compound  functional  remark  AF thermal conductivity at 100 K [W/(m K)]  AF thermal conductivity at 150 K [W/(m K)]  AF thermal conductivity at 200 K [W/(m K)]  AF thermal conductivity at 250 K [W/(m K)]  AF thermal conductivity at 400 K [W/(m K)]  AF thermal conductivity at 500 K [W/(m K)]
SiCaAlOxNy glass (Si:Ca:Al = 65:24:11, O:N = 63:37)  r2SCAN+rVV10  a learned potential made the glass; this method failed its lab check; its conductivities tend to be low  0.451  0.662  0.812  0.920  1.11  1.17
Sb₅₈Se₄₂ glass  r2SCAN+rVV10  a learned potential made the glass; this method failed its lab check; its conductivities tend to be low  0.159  0.168  0.171  0.173  0.175  0.175
Al₀.₆₁Si₀.₃₉O₁.₆₉₅ glass  r2SCAN+rVV10  a learned potential made the glass; this method failed its lab check; its conductivities tend to be low  0.485  0.725  0.902  1.03  1.25  1.33
Ti₀.₃Nb₀.₂₆Ta₀.₂₄Hf₀.₂O₂.₂₅ glass  r2SCAN+rVV10  a learned potential made the glass; this method failed its lab check; its conductivities tend to be low  0.385  0.537  0.648  0.730  0.869  0.914